DFT results

Task: estimate the rev-vdW-DF2 result for star-C4 adsorbed on Ni/Si-terminated NiSi(111) (star-C4: three bare carbon atoms around a fourth) (remark: the surface itself rearranges).
Answer: shortest bond from adsorbate C to surface Si 1.84 Å, shortest bond from adsorbate C to surface Ni 1.91 Å and longest C-C bond length within the adsorbate 1.47 Å

Task: estimate the rev-vdW-DF2 result for SiC* on Si-terminated CoSi2(111).
Answer: shortest bond from adsorbate C to surface Si 1.79 Å, shortest bond from adsorbate C to surface Co 2.02 Å, shortest bond from adsorbate Si to surface Si 2.45 Å, shortest bond from adsorbate Si to surface Co 2.55 Å and C-Si bond length within the adsorbate 1.91 Å